{"formula": "cubic CdCu6Cl8", "sg": "Fm-3m, No. 225", "xc": "PBEsol", "theoretical smallest direct gap [eV]": 0.155}
{"formula": "monoclinic SnSi5Ge6", "sg": "C2, No. 5", "case": "under biaxial strain of +2% in the (010) plane, other dimensions fixed", "xc": "PBE", "theoretical smallest direct gap [eV]": 0.301}
{"formula": "zinc-blende CdS", "sg": "F-43m, No. 216", "observed": "band gap = 2.4 eV (zincblende, 300 K, direct)", "xc": "HSE06", "theoretical smallest direct gap [eV]": 1.752}
{"formula": "cadmoselite (CdSe)", "observed": "band gap = 1.7 eV (bulk)", "xc": "PBE+D4", "theoretical smallest direct gap [eV]": 0.619}
{"formula": "monoclinic Sb4SeTe5", "sg": "Cm, No. 8", "case": "pressure: 1 GPa", "xc": "HSEsol", "theoretical smallest direct gap [eV]": 0.354}
{"formula": "IrNbS", "sg": "Pmn21", "case": "on the lattice of IrSbS", "xc": "PBE", "remark": "doubtful", "theoretical smallest direct gap [eV]": 0.907}
{"formula": "rhombohedral ZnMgTe2", "sg": "R3m, No. 160", "xc": "HSE06+D3(BJ)-ATM+SOC", "theoretical smallest direct gap [eV]": 2.048}
{"formula": "BaSrO2", "sg": "R-3m", "xc": "HSE06@PBE", "theoretical smallest direct gap [eV]": 4.003}
{"formula": "CsCl-type CsI", "sg": "Pm-3m", "observed": "band gap = 6.3 eV (B2 (CsCl-type))", "xc": "HSE06@PBE", "theoretical smallest direct gap [eV]": 5.021}
{"formula": "AuI", "sg": "P42/ncm", "xc": "HSE06", "theoretical smallest direct gap [eV]": 2.311}
{"formula": "MgZn2S3", "sg": "Imm2", "xc": "LDA", "theoretical smallest direct gap [eV]": 2.465}
{"formula": "tetragonal Ti2SnBa3O9", "sg": "P4/mmm, No. 123", "xc": "mBJ", "theoretical smallest direct gap [eV]": 2.877}
{"formula": "wurtzite MgTe", "sg": "P6_3mc, No. 186", "case": "under biaxial strain of +1.2% in the (0001) plane", "observed": "unstrained MgTe (β, wurtzite, P63mc): band gap = 3.49 eV (direct)", "xc": "PBEsol", "theoretical smallest direct gap [eV]": 2.245}
{"formula": "cubic CuLiS", "sg": "F-43m, No. 216", "case": "pressure: 8 GPa", "xc": "r²SCAN+D3(BJ)", "theoretical smallest direct gap [eV]": 1.828}
{"formula": "trigonal GaAlCu2O4", "sg": "P-3m1, No. 164", "case": "under biaxial strain of -1% in the (0001) plane", "xc": "WC", "theoretical smallest direct gap [eV]": 1.943}
{"formula": "orthorhombic Rb2KCs3Cl3Br3", "sg": "Cmm2, No. 35", "case": "under biaxial strain of +3.6% in the (010) plane, other dimensions fixed", "xc": "PBE", "theoretical smallest direct gap [eV]": 4.029}